compound; space group; case; theory; remark; E_vac − E_VBM [eV]; experiment
GeSb2SeTe3; -; isolated sheet; DFT-PBE; doubtful; 4.30; -
Al5Ga3Te4Se4; -; neutral Al-on-Ga antisite (next to 1 Al and 3 Se) in a sheet, 32-atom cell; DFT-PBE; doubtful; 4.64; -
indium phosphide; -; (110)-cut slab, about 8 Å thick; DFT-PBEsol; -; 5.25; -
WMo2S6; Cm, monoclinic; isolated sheet, 2 layers; PBE+D3(BJ); doubtful; 5.37; -
Hg2ZnTeS2(100) surface; Imm2, orthorhombic; 8.6 Å film; DFT (r2SCAN); -; 5.75; -
CsNC(010) surface; Amm2, orthorhombic; 14.4 Å film; hybrid DFT (HSE06); -; 6.77; -
Rb2PtC2(11-20) surface; P-3m1, trigonal; 11.0 Å film; DFT-PBEsol; -; 2.06; -
CdSiCTe(11-20) surface; P3m1, trigonal; 7.7 Å film; DFT-PBE; -; 4.52; -
chalcopyrite-type zinc silicon phosphide(110) surface; -; 5.7 Å film; HSE06@PBE; -; 5.95; -
Mg3ZnCd2Te6(010) surface; Cm, monoclinic; 6.8 Å film; HSE06@PBE; -; 5.86; -
α-MoO3; Pnma; sheet, 1 layer; HSE06@PBE; -; 9.57; MoO3 (Pnma): ionisation energy = 9.5 eV
ordered Ga0.5Al0.5As(100) surface; C2, monoclinic; 8.1 Å film; DFT (LDA); -; 5.24; -
ordered GeTe0.5Se0.5; Pmc21, orthorhombic; isolated sheet, 1 layer; rev-vdW-DF2; -; 4.51; -
ordered W0.5Mo0.5S0.5Te1.5; C2/m, monoclinic; isolated sheet, 1 layer; hybrid DFT (HSE06); doubtful; 4.96; -
germanium selenide; -; isolated sheet; SCAN; -; 4.32; -
sodium lanthanum oxide(110) surface; I41/amd, tetragonal; 8.5 Å film; HSEsol; -; 4.32; -
tin monoxide; -; isolated sheet; r2SCAN+rVV10; doubtful: the cells may differ in a second way, such as a distortion that only some of them made, so their differences needn't come from the stated change; 5.67; -
BiSbSeTe2; C2/m; sheet, 1 layer; PBE+D3(BJ); -; 5.10; -
Bi2In2As3Br3; -; neutral As antisite on the In site (next to 1 As and 5 Br) in a sheet, 20-atom cell; DFT (LDA); doubtful; 5.68; -
InGaS3(11-20) surface; R3c, rhombohedral; 9.5 Å film; DFT (r2SCAN); -; 6.78; -
TlAlPAs; P3m1; (11-20) surface, 10.3 Å film; DFT (r2SCAN); -; 5.14; -
SiH; P-3m1, trigonal; isolated sheet, 5 layers; PBE0@PBE; -; 5.87; -
ordered Ga0.5Al0.5P(100) surface; P-4m2, tetragonal; 17.5 Å film; HSE06@PBE; -; 5.96; -
thallium bismuth telluride; -; (11-20)-cut slab, about 11 Å thick; r2SCAN+rVV10; -; 4.39; -